DFT results

When GeMg₂N₄Si in Pmn2₁ is calculated with r2SCAN, the effective e33 along the optimum direction is 1.30 C m⁻², the piezoelectric coefficient d33 maximized over crystal orientation is 5.7 pC/N, the maximum shear piezoelectric coefficient d is 7.9 pC/N, the magnitude of the hydrostatic piezoelectric coefficient dh is 0.4 pC/N, the highest longitudinal piezoelectric coefficient g is 62.5 mV m/N and the highest electromechanical coupling constant K² (thickness mode) is 6.1 %.
When BaMgO₇Si₂Sr in P2₁ is calculated with r2SCAN, the effective e33 along the optimum direction is 0.18 C m⁻², the piezoelectric coefficient d33 maximized over crystal orientation is 1.4 pC/N, the maximum shear piezoelectric coefficient d is 3.1 pC/N, the magnitude of the hydrostatic piezoelectric coefficient dh is 1.4 pC/N, the highest longitudinal piezoelectric coefficient g is 19.5 mV m/N and the highest electromechanical coupling constant K² (thickness mode) is 0.3 %.